DFT results

1. SrSnOSe₂ in P2₁2₁2₁: MACE-MPA-0 (machine-learned potential) mean atomic volume 27 Å³ per atom